Computed values

PBEsol+DMFT predicts that Cl replacing S (4-fold site) in LaNiS₃Sc (space group P2₁/m) (sublattice concentration 1/12) has a largest paramagnetic-state d-shell local moment at long times of 0.099 μB and a largest unscreened (instantaneous) d-shell local moment of 0.959 μB.
PBEsol+DMFT predicts that Cu3Au-type CrPt₃ has a largest paramagnetic-state d-shell local moment at long times of 3.504 μB and a largest unscreened (instantaneous) d-shell local moment of 3.754 μB.
PBEsol+DMFT predicts that Ba₃Fe₂InO₉ (space group P3̄m1) has a largest paramagnetic-state d-shell local moment at long times of 3.429 μB and a largest unscreened (instantaneous) d-shell local moment of 3.632 μB.
PBEsol+DMFT predicts that the CuGe₂O₇Sr₂ (100) surface (space group P4̄2₁m) (film thickness 8.3 Å) has a largest paramagnetic-state d-shell local moment at long times of 0.919 μB and a largest unscreened (instantaneous) d-shell local moment of 0.976 μB.
PBEsol+DMFT gives the S₄SnV (001) surface (space group P2₁/c) (film thickness 9.3 Å) a largest paramagnetic-state d-shell local moment at long times of 2.331 μB and a largest unscreened (instantaneous) d-shell local moment of 2.670 μB.
PBEsol+DMFT predicts that Sn substituting for Cr in MgCr3VS8 (space group R3m) (1 in 6) has a largest paramagnetic-state d-shell local moment at long times of 3.076 μB and a largest unscreened (instantaneous) d-shell local moment of 3.307 μB.
PBEsol+DMFT gives NbO₃Sr (space group I4/mcm) a largest paramagnetic-state d-shell local moment at long times of 0.159 μB and a largest unscreened (instantaneous) d-shell local moment of 1.494 μB.
PBEsol+DMFT gives C replacing N in InNTi₂ (space group R3m) (sublattice concentration 1/7) a largest paramagnetic-state d-shell local moment at long times of 0.129 μB and a largest unscreened (instantaneous) d-shell local moment of 1.569 μB.
PBEsol+DMFT predicts that MnNb₂S₆ (space group C2/m) (remark: not the ground state) has a largest paramagnetic-state d-shell local moment at long times of 3.201 μB and a largest unscreened (instantaneous) d-shell local moment of 3.414 μB.
PBEsol+DMFT gives the BCoLaN (100) surface (space group P4/nmm) (film thickness 9.2 Å) a largest paramagnetic-state d-shell local moment at long times of 0.221 μB, a largest unscreened (instantaneous) d-shell local moment of 1.424 μB and an effective mass enhancement of 1.254.
PBEsol+DMFT gives Fe replacing In in rock-salt indium(III) phosphide (space group Fm3̄m) (12.5% Fe-doped) a largest paramagnetic-state d-shell local moment at long times of 2.722 μB and a largest unscreened (instantaneous) d-shell local moment of 2.917 μB.
PBEsol+DMFT predicts that a slab cut parallel to the (010) plane of diiron carbide (approximately 10 Å thick) has a largest paramagnetic-state d-shell local moment at long times of 2.414 μB and a largest unscreened (instantaneous) d-shell local moment of 2.696 μB.
PBEsol+DMFT predicts that a two-dimensional crystal of MoS₁₀Sn₄ (space group C2/m) (1-layer-thick film) has a largest paramagnetic-state d-shell local moment at long times of 1.487 μB and a largest unscreened (instantaneous) d-shell local moment of 2.199 μB.
PBEsol+DMFT predicts that CoGe₂IrSr (space group F222) has a largest paramagnetic-state d-shell local moment at long times of 0.126 μB, a largest unscreened (instantaneous) d-shell local moment of 1.406 μB and an effective mass enhancement of 1.199.
PBEsol+DMFT gives Fe₂Ni₂PdPt₂ (space group C2/m) a largest paramagnetic-state d-shell local moment at long times of 2.665 μB and a largest unscreened (instantaneous) d-shell local moment of 2.865 μB.
PBEsol+DMFT predicts that PtNiAuGa (space group P4mm) has a largest paramagnetic-state d-shell local moment at long times of 0.054 μB, a largest unscreened (instantaneous) d-shell local moment of 0.973 μB and an effective mass enhancement of 1.200.
PBEsol+DMFT predicts that Ge replacing Mn (5-fold site) in trimanganese dinitride (space group P4/mmm) (sublattice concentration 1/24) has a largest paramagnetic-state d-shell local moment at long times of 4.435 μB and a largest unscreened (instantaneous) d-shell local moment of 4.503 μB.
PBEsol+DMFT gives the (0001) surface of Ta2W3Mo2 (space group R-3m) (12.9 Å film) a largest paramagnetic-state d-shell local moment at long times of 0.095 μB, a largest unscreened (instantaneous) d-shell local moment of 1.755 μB and an effective mass enhancement of 1.027.
PBEsol+DMFT predicts that a neutral missing Mo atom in Al₂CuMo (space group P4/mmm) (32 atoms per supercell) has a largest paramagnetic-state d-shell local moment at long times of 0.431 μB and a largest unscreened (instantaneous) d-shell local moment of 1.745 μB.
PBEsol+DMFT predicts that Mn replacing Li (12-fold site) in Li₈O₆Pt (space group R3̄) (6.25% Mn-doped) has a largest paramagnetic-state d-shell local moment at long times of 3.891 μB and a largest unscreened (instantaneous) d-shell local moment of 3.970 μB.
PBEsol+DMFT predicts that a substitutional Ru atom in aluminium (space group I4/mmm) (3.12% Ru-doped) has a largest paramagnetic-state d-shell local moment at long times of 0.059 μB and a largest unscreened (instantaneous) d-shell local moment of 1.426 μB.
PBEsol+DMFT gives Ge replacing Bi in BiTi₆Zn (space group Pm3̄) (sublattice concentration 1/4) a largest paramagnetic-state d-shell local moment at long times of 0.292 μB and a largest unscreened (instantaneous) d-shell local moment of 1.711 μB.
PBEsol+DMFT predicts that Ni replacing Co (site 8 of 9) in Ag₇Co₉ (space group P3m1) (11.1% Ni-doped) has a largest paramagnetic-state d-shell local moment at long times of 1.569 μB and a largest unscreened (instantaneous) d-shell local moment of 1.861 μB.
PBEsol+DMFT gives Cu₂NiSb₂Sn₂ (space group Cm) a largest paramagnetic-state d-shell local moment at long times of 0.037 μB, a largest unscreened (instantaneous) d-shell local moment of 0.949 μB and an effective mass enhancement of 1.074.